At the DFT (LDA) level, rhombohedral ordered In0.6Ga0.4P0.4As0.6(11-20) surface in R3m (slab thickness = 8.2 Å) shows an ionization potential (IP) of 5.17 eV.

At the DFT-PBEsol level, rhombohedral Al2NP(11-20) surface in R3m (slab thickness = 5.2 Å) shows an ionization potential (IP) of 5.22 eV.

According to WC, a two-dimensional structure of rhombohedral SnBiSbTe4 in R3m (2L) (remark: doubtful) has an ionization potential (IP) of 4.84 eV.

At the DFT-PBE level, a sheet of Hf3SeS4Te shows an ionization potential (IP) of 5.75 eV.

According to rSCAN, a two-dimensional structure of rhombohedral indium(II) selenide in R3m (2L) has an ionization potential (IP) of 5.96 eV.

According to DFT-PBEsol, rhombohedral AgInSTe(11-20) surface in R3m (slab thickness = 4.0 Å) has an ionization potential (IP) of 5.86 eV.

According to DFT-r2SCAN, t-hafnium dioxide(100) surface (slab thickness = 8.9 Å) has an ionization potential (IP) of 5.29 eV.

According to DFT-HSE06, orthorhombic In2NP(110) surface in Pmc2_1 (slab thickness = 16.6 Å) has an ionization potential (IP) of 5.63 eV.

According to DFT-r2SCAN, the (11-20) surface of SnGe4SeTe4 in R3m (6.3 Å film) has an ionization potential (IP) of 5.09 eV.

According to DFT-PBEsol, trigonal CdZnNF(11-20) surface in P3m1 (slab thickness = 5.1 Å) has an ionization potential (IP) of 4.86 eV.

According to PBE0+D3(BJ), monoclinic Hf2N2O(100) surface in C2/m (slab thickness = 11.1 Å) has an ionization potential (IP) of 5.67 eV.

At the PBE+D3(BJ) level, a sheet of SbGaSe2Te in R3m (1 layer) (remark: doubtful) shows an ionization potential (IP) of 4.39 eV.

At the DFT-r2SCAN level, orthorhombic Ge2N2O(110) surface in Cmc2_1 (slab thickness = 4.9 Å) shows an ionization potential (IP) of 6.84 eV.

According to DFT-PBEsol, orthorhombic ordered In0.5Ga0.5As(100) surface in Pmn2_1 (slab thickness = 8.3 Å) has an ionization potential (IP) of 5.15 eV.

According to r²SCAN+SOC, the (110) surface of rock-salt PbSe in Fm-3m (8.6 Å film) has an ionization potential (IP) of 4.84 eV.

According to PBE0@PBE, trigonal ordered Mg0.5Zn0.5S0.5Se0.5(11-20) surface in P3m1 (slab thickness = 8.1 Å) has an ionization potential (IP) of 7.27 eV.